Computed values

a 4-layer stack of WSe2 in AbA CaC AbA BaB stacking, sites lettered from the bottom, anions in capitals by HSE06-D3(BJ) on r2SCAN+rVV10 geometries (remark: not checked against measurements) => electrostatic potential difference (vacuum above minus vacuum below) -0.6 mV, 2D polarization Pz (+z upward, normal to the layers) -0.005 pC/m